We ran HSE06 on HfAsSe [Immm, No. 71] and found that its magnetization M is 0.00 Bohr magnetons per atom.
When Sc3Se2S2 [C2/m, No. 12] is calculated with r²SCAN, the phonon-limited electrical resistivity at 300 K in the lowest-resistivity direction is 25.58 μΩ·cm.